Computed values

According to DFT-r2SCAN, Gd2MgIrO6 [P21/c] has a magnetic moment at the Gd site of 6.85 μ_B and a magnetic moment at the Ir site of -0.45 μ_B.
According to DFT-r2SCAN, cubic PdV₄Se₈ [No. 216] has a magnetic moment at the Pd site of 0.14 μ_B and a magnetic moment at the V site of 1.58 μ_B.
According to DFT-r2SCAN, orthorhombic TiRh₂Sn₂ [No. 59] has a magnetic moment at the Ti site of 0.05 μ_B.
At the r2SCAN+rVV10 level, monoclinic Tl₃Cr₂PaSe₆ [No. 12] shows a magnetic moment at the Cr site of 3.39 μ_B and a magnetic moment at the Pa site of 0.54 μ_B.
According to DFT-r2SCAN, monoclinic CuZnV₂O₇ [No. 5] has a magnetic moment at the Cu site of 0.68 μ_B.
According to DFT-r2SCAN, tetragonal Ag₂CuSiS₄ [No. 82] has a magnetic moment at the Cu site of 0.24 μ_B and a magnetic moment at the S site of 0.08 μ_B.
At the DFT-r2SCAN level, orthorhombic V₃MnFe₂ [No. 65] shows a magnetic moment at the Mn site of 2.93 μ_B.
According to r2SCAN+U, cubic Cu₆FeO₈ [No. 225] has a magnetic moment at the Fe site of 4.07 μ_B.
At the DFT-r2SCAN level, orthorhombic RhPd₅Pt₆ [No. 71] shows a magnetic moment at the Rh site of 1.21 μ_B.
According to r2SCAN+rVV10, monoclinic Rb₃LaU₂S₆ [No. 12] has a magnetic moment at the La site of 0.05 μ_B and a magnetic moment at the U site of 2.58 μ_B.
According to DFT-r2SCAN, orthorhombic PaP₂O₇ [No. 19] has a magnetic moment at the Pa site of 0.81 μ_B.
At the DFT-r2SCAN level, cubic ordered Ca₂Mg₀.₅Zn₀.₅ [No. 216] shows a magnetic moment at the Zn site of 0.05 μ_B.
According to DFT-r2SCAN, tetragonal SrEuGe₂N₄ [No. 82] has a magnetic moment at the Eu site of 6.74 μ_B.
At the r2SCAN+rVV10 level, tetragonal Fr₄USe₄ [No. 121] shows a magnetic moment at the U site of 1.83 μ_B and a magnetic moment at the Se site of -0.04 μ_B.
At the DFT-r2SCAN level, Cs2SrNpO6 [Fm-3m] shows a magnetic moment at the O site of 0.15 μ_B.
According to r2SCAN+rVV10, RbPu2SbS8 [Cm] has a magnetic moment at the Pu site of 4.04 μ_B.
According to r2SCAN+U, tetragonal Mg(VO)₂(PO₄)₂·4H₂O [No. 87] has a magnetic moment at the V site of 0.71 μ_B.
At the DFT-r2SCAN level, rhombohedral Fe₃Co₂ [No. 166] shows a magnetic moment at the Co site of 1.99 μ_B.
According to DFT-r2SCAN, MnPd7Sb2Te2 [I4/mmm] has a magnetic moment at the Mn site of 4.21 μ_B.
At the DFT-r2SCAN level, cubic Ba₂ZnRuO₆ [No. 225] shows a magnetic moment at the Ru site of 1.06 μ_B and a magnetic moment at the O site of 0.08 μ_B.
According to DFT-r2SCAN, ScCr2B6 [P6/mmm] has a magnetic moment at the Sc site of -0.13 μ_B, a magnetic moment at the Cr site of 1.86 μ_B and a magnetic moment at the B site of -0.03 μ_B.
According to DFT-r2SCAN, cubic Li₄Ag₃SrF₁₂ [No. 204] has a magnetic moment at the Ag site of 0.57 μ_B and a magnetic moment at the F site of 0.10 μ_B.
According to DFT-r2SCAN, Sr2Cu3O4Cl2 [I4/mmm] has a magnetic moment at the O site of 0.09 μ_B.
At the r2SCAN+U level, monoclinic NaV(AsO₄)(CO₃) [No. 4] shows a magnetic moment at the V site of 0.78 μ_B.
At the r2SCAN+rVV10 level, K4CePu3S8 [R-3m] shows a magnetic moment at the Ce site of 0.99 μ_B and a magnetic moment at the Pu site of 4.75 μ_B.
According to DFT-r2SCAN, ZrTa3Fe8 [R3m] has a magnetic moment at the Zr site of -0.49 μ_B.
According to DFT-r2SCAN, tetragonal CoNiRh [No. 107] has a magnetic moment at the Co site of 2.14 μ_B, a magnetic moment at the Ni site of 0.90 μ_B and a magnetic moment at the Rh site of 0.84 μ_B.
According to DFT-r2SCAN, triclinic BaRuF₆ [No. 2] has a magnetic moment at the Ru site of 1.16 μ_B.
According to DFT-r2SCAN, tetragonal CoNi₁₂Al₃ [No. 123] has a magnetic moment at the Co site of 2.10 μ_B.
At the DFT-r2SCAN level, Fe2NiPd [P4/mmm] shows a magnetic moment at the Fe site of 3.10 μ_B, a magnetic moment at the Ni site of 0.86 μ_B and a magnetic moment at the Pd site of 0.33 μ_B.
At the r2SCAN+rVV10 level, trigonal Eu₄P₂I₃ [No. 164] shows a magnetic moment at the P site of -0.14 μ_B.
At the DFT-r2SCAN level, hexagonal U₂OsAl₃ [No. 194] shows a magnetic moment at the U site of 2.40 μ_B and a magnetic moment at the Os site of -0.13 μ_B.